SrHgSiTe4 (space group #5) by r2SCAN meta-GGA -> magnetic moment 0.00 μ_B/atom
U2ON2 (space group #156) by r2SCAN meta-GGA -> formation enthalpy -2.18 eV atom⁻¹
Co9In2Ga8 (space group #123) by r2SCAN meta-GGA -> magnetic moment 0.02 μ_B/atom
RbBiCo2O6 (space group #63), ISPIN = 1 by r2SCAN+rVV10 -> shear elastic modulus 30.1 GPa, Young's modulus 78.3 GPa
EuSiF6 (space group #166) by r2SCAN+U, with Eu²⁺ and U = 5 eV -> energy position of the first unoccupied 4f state from r²SCAN+U 14.7 eV, highest filled 4f level in r2SCAN+U 3.7 eV
Cs2LiSiS4 (space group #12) by r2SCAN meta-GGA -> density 2.89 g/cm³, energy relative to the most stable decomposition products 45 meV atom⁻¹, atomisation energy per atom 3.68 eV atom⁻¹
LiOH·H2O (space group #31) by optB86b-vdW -> magnetic moment 0.00 μ_B/atom
CaMn2PN4 (space group I-42m) by r2SCAN meta-GGA -> calculated bandgap 0.00 eV